Compound & Symmetry & Case & Theory & Remark & Result \\
\hline
gallium(III) nitride & - & Li-on-Ga substitution adjacent to interstitial H ($\mathrm{Li_{Ga}}$–$\mathrm{H_{i}}$), charge +1, spin 1, about Cs symmetry, nucleus: Ga with 4 N at 1.91 to 1.99 Å and 1 Li at 2.59 Å, 1.99 Å from the atom with the most spin, mean of 2 alike & HSE & the isotropic part lacks core polarization & ⁶⁹Ga principal hyperfine coupling constant (smallest in magnitude) -47.1 MHz; intermediate-magnitude principal value of the ⁶⁹Ga hyperfine tensor -51.9 MHz; largest-magnitude principal value of the ⁶⁹Ga hyperfine tensor -52.3 MHz \\
β-Ga$_2$O$_3$(010), hydroxylated, terminal OH 5.8 nm⁻², bridging OH 5.8 nm⁻² & - & reaction O-InEt2* + H2O → O-InEt(OH)* + C2H6 (co-reactant's ligand exchange; following O-H* + InEt3 → O-InEt2* + C2H6; the grafted In is bonded to one O and two OH of the surface), 1.37 nm² supercell & r2SCAN+rVV10 & not checked against measurements & binding energy before reaction (negative if bound) -0.82 eV; overall reaction energy, from separated reactants to separated products -1.04 eV; best-site reaction energy including product desorption, from separated reactants to separated products (best of the sites found) -1.83 eV; reaction energy to the adsorbed product state, referenced to the separated reactants, before desorption -1.37 eV; ΔE$_{des}$ of the gaseous product 0.34 eV \\
amorphous Ga-Zn oxide (Ga:Zn = 2:1) & - & O atom (bonded to 2 Ga and 1 Zn; 3.50 Å from the defect) at an O vacancy holding one H (charge +1; as H on metal; the missing O was bonded to 2 Ga and 2 Zn; nearest metals Ga at 1.7 Å, Ga at 2.2 Å, Zn at 2.5 Å, Zn at 2.5 Å and Zn at 2.9 Å) & HSE06 on r2SCAN geometries & such values missed their lab check; a learned potential made the glass & ¹⁷O quadrupolar coupling constant C_Q 4.32 MHz \\
the gas-phase protolysis Ti(CH3)2Cp2 + HCOOH → Ti(HCOO)(CH3)Cp2 + CH4 & - & - & r2SCAN-D4//ωB97X-D3(BJ) & the same calculation in ωB97M-V missed its lab check on transition metals' reaction enthalpies & reaction enthalpy ΔH$_r$ (298 K) -174.7 kJ/mol \\
4H-carborundum & - & Sc-on-Si substitution adjacent to the C self-interstitial ($\mathrm{Sc_{Si}}$–$\mathrm{C_{i}}$), quasi-cubic Si site, spin moment 0 μB in charge state +3 and 1 μB in charge state +2 & r²SCAN & the same atoms are lower as another defect; one charge is never the lowest (negative U); an unsure charge correction; one charge would lose its carrier to a band; this method missed its lab check & (3+/2+) defect level above the top of the valence band -0.08 eV; (3+/2+) defect level below the bottom of the conduction band 2.69 eV \\
bare Rh(111) substrate & - & ordered monolayer of the phosphonic acid C12H24F3O3P (R-PO(OH)2 → RPO3H* + ½ H2, R = 12,12,12-trifluorododecyl), coverage 4.02 molecules nm⁻², 1 per surface cell & rev-vdW-DF2 & - & number of gauche defects in the tails 0 per cell; average number of molecule–surface bonds 2 per molecule; mean d(O_mol–Rh_surf) 2.13 Å \\
a single Al adatom on TiN(111), with a full layer of F in the places of the next N & - & - & r2SCAN+rVV10 & the adatom is metastable, as it's lower once it enters or rearranges the surface; an idealized termination & minimum adatom–F distance in the ground-state adsorption geometry 1.86 Å; adatom height at the lowest-energy site, relative to the outermost atom of the clean surface 1.86 Å; Bader charge at the lowest-energy site 1.02 e; abs(m$_s$) of the adatom from Hirshfeld partitioning, lowest-energy adsorption site 0.00 Bohr magnetons \\
SnS2 & P-3m1 & 1T polytype, in tension along [10-10], other stresses relaxed & rev-vdW-DF2 & the same calculation in r2SCAN+rVV10 missed its lab check; in r2SCAN+rVV10 an instability sets in before the peak & tensile σ$_{ideal}$ (first true-stress peak) 9.82 GPa \\